Q: What does DFT (PBEsol) give for the (110) facet of half-Heusler TaCoSn (film 10.4 angstroms in thickness)?
A: The γ_surf is 2.5 J m-2.

Q: What does PET-OMAD-S (machine-learned potential) give for Pt3Ge2Si2 (C2/m)?
A: The formation energy is -0.5 eV per atom.

Task: estimate the DFT (PBEsol) result for PdNi4 (I4/mmm).
Answer: bulk elastic modulus 221 GPa

Q: What does DFT-LDA give for beta-Al2TiO5?
A: The calculated widest band gap in the vicinity of the Fermi level is 2.964 eV and the calculated energy of the lowest unoccupied state relative to the highest occupied state is 2.964 eV.